r²SCAN+rVV10 run on a-HfO2 with a surface OH coverage of 6.7 per nm², full inhibitor layer of methanesulfonic acid (bound by MeSO3H + OH* → CH3SO3* + H2O), 1.19 nm² supercell, coverage of 4.2 molecules/nm² (remark: one patch of a glass that a learned potential made) finished: ⟨d(O–Hf)⟩ for bonds to the surface = 2.30 angstrom, ⟨d(S–Hf)⟩ for bonds to the surface = 3.12 angstrom, mean qB of the largest adsorbed fragment of each molecule = -0.78 e, change in cell dipole moment relative to the uninhibited surface, positive with the positive end outward = 0.16 e Å